compound & system & functional & remark & thermochemical onset at 0 K [eV] \\
\hline
process GaH₂I(g) + e⁻ → GaH₂(g) + I⁺(g) + 2e⁻ & - & ωB97M-V//ωB97X-D3(BJ) & not checked against measurements & 13.52 \\
gas-phase dissociative electron attachment e⁻ + NEt → C2H5⁻ + N & parent molecule: ethylnitrene & B2GP-PLYP-D3(BJ)//ωB97X-D3(BJ) & not checked against measurements & 3.37 \\
gas-phase dissociative ionization e⁻ + GaMe2(OSiMe3) → GaMe2⁺ + OSiMe3 + 2 e⁻ & - & r2SCAN-D4//ωB97X-D3(BJ) & not checked against measurements & 10.65 \\
gas-phase dissociative electron attachment e⁻ + SiMe(NEt2) → SiMe + NEt2⁻ & - & PBE0-D3(BJ)//ωB97X-D3(BJ) & not checked against measurements & 3.24 \\
gas-phase dissociative ionization e⁻ + SnF4(NHMe2) → SnF3(NHMe2)⁺ + F + 2 e⁻ & - & PBE0-D3(BJ)//ωB97X-D3(BJ) & not checked against measurements & 12.00 \\
TaF₃⁺ formation from gas-phase TaOF₃ (e⁻ + TaOF₃ → TaF₃⁺ + O + 2e⁻) & - & ωB97M-V//ωB97X-D3(BJ) & not checked against measurements & 16.06 \\
electron-impact ion-pair formation from gas-phase NiF₃ giving NiF₂⁺ and F⁻ & - & ωB97M-V//ωB97X-D3(BJ) & not checked against measurements & 10.74 \\
gas-phase negative ion formation via e⁻ + Ta(CF₃)F₄ → Ta(CF₃)F₃⁻ + F & - & r2SCAN-D4//ωB97X-D3(BJ) & not checked against measurements & 4.44 \\
gas-phase dissociative ionization e⁻ + In(Me-amd) → In + Me-amd⁺ (rearranged) + 2 e⁻ & Me-amd: N,N'-dimethylacetamidinato & B2GP-PLYP-D3(BJ)//ωB97X-D3(BJ) & not checked against measurements & 11.51 \\
process CHBrI₂(g) + e⁻ → CBrI₂(g) + H⁺(g) + 2e⁻ & - & r2SCAN-D4//ωB97X-D3(BJ) & - & 17.26 \\
process BiCl₃(g) + e⁻ → BiCl₂(g) + Cl⁺(g) + 2e⁻ & - & r2SCAN-D4//ωB97X-D3(BJ) & not checked against measurements & 16.16 \\
electron-impact ion-pair formation from gas-phase IrCl₃ giving IrCl₂⁺ and Cl⁻ & - & PBE0-D3(BJ)//ωB97X-D3(BJ) & not checked against measurements & 8.82 \\
the gas-phase dissociative electron attachment e⁻ + Hf(NMe2)(OH)3 → Hf(NMe2)(OH)2 + OH⁻ & - & ωB97M-V//ωB97X-D3(BJ) & not checked against measurements & 3.95 \\
the gas-phase dissociative electron attachment e⁻ + TeCl(SH) → Te(SH) + Cl⁻ & - & PBE0-D3(BJ)//ωB97X-D3(BJ) & not checked against measurements & -0.91 \\
gas-phase negative ion formation via e⁻ + SrH₂ → SrH⁻ + H & - & B2GP-PLYP-D3(BJ)//ωB97X-D3(BJ) & not checked against measurements & 1.47 \\
the gas-phase dissociative electron attachment e⁻ + SiH2(SMe) → SiH2⁻ + SMe & - & B2GP-PLYP-D3(BJ)//ωB97X-D3(BJ) & not checked against measurements & 1.74 \\
gas-phase EI fragmentation CH₂=CF + e⁻ → [C₂HF]⁺ + H + 2e⁻ & parent molecule: 1-fluorovinyl radical & CCSD(T)//ωB97X-D3(BJ) & not checked against measurements & 13.34 \\
gas-phase dissociative ionization e⁻ + TaCl4(NHMe) → TaCl4 + NHMe⁺ (rearranged) + 2 e⁻ & - & PBE0-D3(BJ)//ωB97X-D3(BJ) & not checked against measurements & 9.46 \\
the gas-phase ion-pair formation e⁻ + n-C3F7OCF=CF2 → CF2OCFCF2⁺ + C2F5⁻ + e⁻ & parent molecule: perfluoro(propyl vinyl ether) & ωB97M-V//ωB97X-D3(BJ) & not checked against measurements & 9.92 \\
gas-phase ion-pair formation e⁻ + Te(NMe2)(OH) → Te(OH)⁻ + NMe2⁺ + e⁻ & - & PBE0-D3(BJ)//ωB97X-D3(BJ) & not checked against measurements; a ground state's spin is unsure; the ion is taken intact, though it has a lower isomer & 8.84 \\
gas-phase dissociative electron attachment e⁻ + GeH2Ph → GeHPh + H⁻ & - & B2GP-PLYP-D3(BJ)//ωB97X-D3(BJ) & not checked against measurements & 1.70 \\
gas-phase dissociative ionization e⁻ + HfPhCl3 → HfCl3 + Ph⁺ + 2 e⁻ & - & r2SCAN-D4//ωB97X-D3(BJ) & not checked against measurements & 11.87 \\
the gas-phase dissociative ionization e⁻ + GeCl3(NCO) → GeCl2(NCO) + Cl⁺ + 2 e⁻ & - & r2SCAN-D4//ωB97X-D3(BJ) & not checked against measurements & 16.77 \\
gas-phase dissociative electron attachment e⁻ + AlMeBr2 → AlBr2⁻ + CH3 & - & ωB97M-V//ωB97X-D3(BJ) & not checked against measurements & 1.00 \\